Computed values

Task: estimate the WC result for a 2D sheet of CaH4ZnO4 (+0.5% biaxial strain in its plane).
Answer: ionization potential 4.40 eV

Task: estimate the Tersoff (force field) result for cubic ordered Si0.125Ge0.875 in P-43m (+2% biaxial strain in the (110) plane, other dimensions held).
Answer: total energy per atom referenced to zero strain 10.46 meV atom⁻¹ and mean biaxial stress (tension positive) 3.594 GPa